| Formula | System | Method | Remark | Ground-state IAO charge of Ga [e] |
|---|---|---|---|---|
| SiO2 on the polar faces of Al0.25Ga0.75N | Ga atom (bonded to 4 N at 1.95 to 1.97 Å; 3.5 Å from the defect's centre; 3.9 Å into the Al0.25Ga0.75N from the interface at the N face (000-1) of Al0.25Ga0.75N) at interstitial H (charge +1; 5.1 Å into the Al0.25Ga0.75N from the interface at the N face (000-1) of Al0.25Ga0.75N) in a stack | HSE06 | one small model of the interface | 0.85 |
| amorphous Al2O3 on amorphous InGa3Zn2O8 | Ga atom (bonded to 4 O at 1.92 to 2.09 Å and 1 Zn at 2.56 Å; 1.6 Å from the defect's centre; 5.4 Å into the amorphous InGa3Zn2O8 from the interface) at an O vacancy (charge 0; 6.5 Å into the amorphous InGa3Zn2O8 from the interface) in a stack | HSE06 | one small model of the interface | 0.47 |
| Al₀.₂₅Ga₀.₇₅N grown pseudomorphically on GaN(0001) | Ga atom (bonded to 3 N at 1.86 to 1.87 Å; 2.4 Å from the defect's centre; 3.4 Å into the Al0.25Ga0.75N from the interface at the N face (000-1) of GaN) at an N vacancy (charge +3; 4.1 Å into the Al0.25Ga0.75N from the interface at the N face (000-1) of GaN) in a stack | HSE06 | one small model of the interface; the alloy is an ordered stand-in | 0.89 |